Calculated properties

We ran HSE06 on r²SCAN geometries on the 3C polytype of SiC (F-43m) with zinc substituting for 3.12% of the carbon at a dopant density of 1.5×10²¹ cm⁻³ (periodic neutral impurities, r2SCAN lattice of the undoped host, spin-orbit coupling neglected) (remark: not checked against measurements) and found that its ΔE_C on doping (host-core aligned) is 0.092 eV, its spectral weight retained by the conduction band edge is 94 %, its proportion of the CBM wavefunction residing on Zn is 3.7 % and its CBM exchange splitting ΔE_ex (minority − majority) is 0.031 eV.
We ran hybrid DFT (HSE06) on an O vacancy with 2 H atoms added near the interface between orthorhombic Hf0.5Zr0.5O2(100) and amorphous Al2O3 (within non-crystalline Al2O3, 0.0 Å from interface no. 1) (remark: one site in one model) and found that its total spin magnetic moment (q = 0) is 0.00 μB.
We ran RPBE//r²SCAN+rVV10 on the etch step *Ga + *AsH + HCl(g) + H2O(g) → *Ga-Cl + *AsH-H + H2O(g) (HCl splitting its H-Cl bond over Ga and AsH, with H2O as the proton's relay) on GaAs(110) terminated by one OH per top Ga and one H per top As (1.35 nm² surface cell) (remark: not checked against measurements; the surface is metastable, as it has a lower form) and found that its total adsorption energy of both molecules before reaction, negative if bound is -0.44 eV and its energy of reaction between the separated reactants and the separated products is 0.80 eV.
We ran LAK on r²SCAN geometries on a Ga atom (neighbours O at 1.84, 1.84 and 1.89 Å; H at 1.60 Å; nearest metal Ga at 3.07 Å; 1.6 Å from the defect) at an O vacancy holding one H (charge 0; as H on metal; the missing O was bonded to 1 In, 1 Ga and 1 Zn; nearest metals Ga at 1.7 Å, Zn at 2.2 Å, In at 2.3 Å, Ga at 2.8 Å and Ga at 3.3 Å) in low-density a-InGaZnO4 (ρ = 5.53 g/cm³) (remark: not checked against measurements; a learned potential made the glass; it may ionize in a larger cell; the isotropic part lacks core polarization; this form is never the stable one in HSE06) and found that its isotropic average Tr(A)/3 of the ⁶⁹Ga hyperfine tensor is 302 MHz, its smallest-magnitude ⁶⁹Ga A-tensor principal value is 289 MHz, its principal value of A(⁶⁹Ga) with the second-largest magnitude is 289 MHz and its largest-magnitude ⁶⁹Ga A-tensor principal component is 330 MHz.
We ran RPBE//rev-vdW-DF2 on the elementary step *Al(C2H5) + *H → *Al + *C2H6 on the Al-terminated (10-11) surface of Ni2Al3 (remark: this method puts whole depositions too far uphill) and found that its reaction energy with each species adsorbed separately is 0.12 eV.
When the band of the symmetric Mo-Si stretch of SiH bonded to three Mo (2 modes per cell) at the reacting site after the step Si2H6 → SiH3* + SiH3* on bare Mo(110) (1.1 nm² cell) is calculated with rev-vdW-DF2 (remark: not checked against measurements; the product may have lower forms), the IR band intensity per simulation cell (electric field along the surface normal) is 5.0 km/mol.
When an isolated [100] nanowire with a diameter of 1.71 nm, made of niobium phosphide (NbP) (space group I41md) (Nb24P24 per period, 48 atoms in total) is calculated with DFT (r2SCAN) (remark: this method missed its lab check on elements' work functions; magnetic here, unlike the bulk, perhaps spuriously), the Φ is 4.19 eV.
When isolated Zr(ads) at step B (triangular microfacet) of Al(111) is calculated with transition-state theory on PBEsol with r²SCAN+rVV10's prefactor (remark: the same calculation in r2SCAN+rVV10 missed its lab check on barriers; the search for paths was incomplete; a lower site may have been missed; the adatom is metastable, as it's lower once it enters or rearranges the surface; a saddle lies slightly off the traced path; the prefactor is assumed, and may be tenfold off), the adatom jump rate per path on the terrace at 25 °C is 1.2e+08 s⁻¹, the adatom jump rate per path on the terrace at 100 °C is 8.5e+08 s⁻¹, the adatom jump rate per path on the terrace at 250 °C is 7.9e+09 s⁻¹ and the adatom jump rate per path on the terrace at 400 °C is 2.7e+10 s⁻¹.
When Zr_Hf-Mg_Hf in o-hafnium oxide (space group Pca21) (energetically preferred configuration in each charge state) is calculated with DD-r²SCAN (remark: not checked against measurements), the Ω_rel at q = 0 is 3.0 Å³, the formation energy sensitivity to equibiaxial tensile strain in the (001) plane for the defect with charge 0, ∂E_form/∂ε is 19 meV/% and the strain coefficient of the formation energy for uniaxial stress along [100], tension positive, charge state q = 0 is 56 meV/%.
When the cleavage of the Si–O bond by aqueous F⁻ in the SiF3-OSiH3 cluster model of SiO2 (3 additional explicit H₂O, etchant at 1 mol L⁻¹, associative reaction path) is calculated with ωB97M-V/SMD//B3LYP-D4 (remark: this method missed its lab check; the change with temperature is unreliable), the Gibbs energy of activation at 80 °C taken as the largest increase from the reactants or any preceding minimum is 43.1 kJ mol⁻¹ and the base-10 logarithm of the per-bond Eyring rate in s⁻¹ at 80 °C and an etchant concentration of 1 mol L⁻¹ is 6.5.
We ran RPBE//r²SCAN+rVV10 on the reaction PH2* + H* → PH* + H2(g) (elimination from an adsorbed fragment; the group's H leaves with the other site's H) at two bonded surface atoms (Ge-PH2 and Ge-H) on otherwise hydrogen-covered germanium (110) surface (1.36 nm² surface cell) (remark: not checked against measurements; the path's product lies well above the lowest) and found that its net reaction energy to the desorbed, separated products is 1.71 eV, its surface reaction energy excluding product desorption is 1.73 eV and its E_des (product) is -0.02 eV.
We ran CCSD(T)//ωB97X-D3(BJ) on the gas-phase dissociative ionization e⁻ + GeMe3(NSi2H6) → GeMe2(NSi2H6) + CH3⁺ + 2 e⁻ (remark: not checked against measurements) and found that its thermochemical threshold at 0 K is 13.26 eV.
We ran hybrid DFT (HSE06) on a Ga dangling bond (backed by two As and one O) with Si in place of the Ga near the interface of Al2O3 on cation-terminated In0.5Ga0.5As(001) (0.3 Å into the In0.5Ga0.5As from interface 2, the lower cation-terminated (001) face of In0.5Ga0.5As against Al2O3) (remark: one site in one model) and found that its total spin magnetic moment (q = +2) is 0.00 μB, its shortest bond length of the Si atom, to O, charge state +2 is 1.583 angstrom and its IAO charge of the Si atom, charge state +2 is 0.96 e.
We ran r²SCAN ΔSCF on an In atom (neighbours O at 2.06, 2.10, 2.12, 2.15 and 2.33 Å; nearest metal Ga at 2.94 Å) in non-crystalline In-Ga oxide of metal composition In:Ga = 1:5 (undefected host, quenched structure no. 7) (remark: not checked against measurements; a learned potential made the glass) and found that its In 3d XPS binding energy shift vs. the mean over In atoms in the defect-free film is 0.12 eV.
We ran CCSD(T) with measured sublimation enthalpies on the reaction Cu(P(CH3)3)Cp(g) → Cu(s) + P(CH3)3(g) + 5/2 C2H2(g) and found that its ΔH_298K for the reaction is 4.81 eV.
We ran one-shot HSE06 on r²SCAN+rVV10 orbitals and geometries on an M-phase (P21/c) Hf0.5Zr0.5O2 (001) film with 6 layers of metal ions and vacuum on both sides (alternate Hf and Zr planes, 2×1 cell, no passivation, 2 Dy for Hf and 1 V_O per 53 Å² of cell area, dopants in the topmost cation layer of the face with the lower vacuum level before doping) (remark: not checked against measurements) and found that its energy of solution per Dy ion, bixbyite Dy2O3 taken up, monoclinic HfO2 given off is -0.104 eV per Dy.